Calculated properties

## Ir7In [Fm-3m], B_i^{×}, supercell of 32 atoms
LAK results
density of states N(E) averaged over approximately E_F ± 0.4 eV: 0.706 states/eV per atom

## gamma-MoC [P-6m2], Lu substituting for Mo, 1 in 18
DFT-HSE06 results
density of states N(E) averaged over approximately E_F ± 0.4 eV: 0.249 states/eV per atom

## TaWS2Se2 [R3m]
r2SCAN+rVV10 results
density of states N(E) averaged over approximately E_F ± 0.4 eV: 0.348 states/eV per atom

## Fe3Ni20B6 [Fm-3m], O_i^{×}, supercell of 29 atoms
DFT-r2SCAN results
density of states N(E) averaged over approximately E_F ± 0.4 eV: 0.748 states/eV per atom
degree of spin polarisation around E_F: -25.95 %
net spin magnetic moment per cell: 14.15 Bohr magnetons
highest spin moment of any atom: 3.256 Bohr magnetons

## TaWCo4 [P-3m1]
DFT-r2SCAN results
density of states N(E) averaged over approximately E_F ± 0.4 eV: 1.383 states/eV per atom

## CaRhNiSi2 [I-4m2], neutral Rh-on-Si antisite, 25-atom cell
DFT-HSE06 results
density of states N(E) averaged over approximately E_F ± 0.4 eV: 0.382 states/eV per atom

## WC-type HfS [P-6m2], O_S, substitution level 1/18
DFT-r2SCAN results
density of states N(E) averaged over approximately E_F ± 0.4 eV: 0.089 states/eV per atom

## Hf3TaFe4 [P4/mmm], V_Hf^{×} (site 2 of 2), supercell of 32 atoms
DFT-PBEsol results
density of states N(E) averaged over approximately E_F ± 0.4 eV: 0.605 states/eV per atom
highest spin moment of any atom: 0.465 Bohr magnetons

## Co2NiCuAl4 [Amm2], V_Cu^{×}, supercell of 32 atoms
DFT-PBEsol results
density of states N(E) averaged over approximately E_F ± 0.4 eV: 0.501 states/eV per atom

## Hf2Zr2Al2C5 [Cm]
DFT-r2SCAN results
density of states N(E) averaged over approximately E_F ± 0.4 eV: 0.302 states/eV per atom

## PtAg3 [I4/mmm], Au_Ag (site 1 of 2), substitution level 1/24
DFT (LDA) results
density of states N(E) averaged over approximately E_F ± 0.4 eV: 0.306 states/eV per atom

## Co3GaAl2 [P4/mmm]
DFT-r2SCAN results
density of states N(E) averaged over approximately E_F ± 0.4 eV: 0.500 states/eV per atom

## A15 V3Al, Co_Al, substitution level 1/8
DFT-HSE06 results
density of states N(E) averaged over approximately E_F ± 0.4 eV: 0.627 states/eV per atom
degree of spin polarisation around E_F: -25.44 %
net spin magnetic moment per cell: 19.3 Bohr magnetons
highest spin moment of any atom: 1.872 Bohr magnetons

## Zr2Si2TeSe [P4mm]
DFT-r2SCAN results
density of states N(E) averaged over approximately E_F ± 0.4 eV: 0.178 states/eV per atom

## SrPd2Au4 [I4/mmm], neutral Sr vacancy, 28-atom cell
vdW-DF3-opt1 results
density of states N(E) averaged over approximately E_F ± 0.4 eV: 0.461 states/eV per atom

## TaTi3Si4 [Cmc21]
DFT-HSE06 results
density of states N(E) averaged over approximately E_F ± 0.4 eV: 0.360 states/eV per atom
E_mix (ref. TiSi and TaSi, both Pnma): -19.20 meV atom⁻¹